Simulation summary

reaction Ir(MeCp)(cod)* → Ir(cyclo[C(CH2)CHCHCHCH])(cod)* + H* on Ir(211), cod: 1,5-cyclooctadiene; r2SCAN+rVV10//rev-vdW-DF2 (remark: the same calculation in rev-vdW-DF2 missed its lab check; an adsorbate's ring lies on the surface, and has nearly left its metal); transition-state energy relative to the adsorbed reactant 0.44 eV
reaction N2H4* → 2 NH2* on Ru(0001) precovered with 2.9 tmm per nm², 1.02 nm² cell, tmm: trimethylenemethane; optB88-vdW//rev-vdW-DF2 (remark: the same calculation in rev-vdW-DF2 missed its lab check on clean surfaces' barriers); transition-state energy relative to the adsorbed reactant 0.33 eV; reverse activation barrier from the separately adsorbed products 2.10 eV; coverage-induced shift of the transition-state energy from its clean-surface value, both relative to the gas phase 1.16 eV
Hf(CH3O)(CH3)(ads) → Hf(CH3)(ads) + CH3O(ads) on HfSi(210) (Si termination, cell axes b < c < a); r2SCAN+rVV10//rev-vdW-DF2 (remark: the same calculation in rev-vdW-DF2 missed its lab check); transition-state energy relative to the adsorbed reactant 1.75 eV
the reaction HfH(NH2)CpCl2* → HfH(NH2)CpCl* + Cl* on Hf/N-terminated HfN(100); r2SCAN+rVV10//rev-vdW-DF2 (remark: the same calculation in rev-vdW-DF2 missed its lab check); transition-state energy relative to the adsorbed reactant 0.28 eV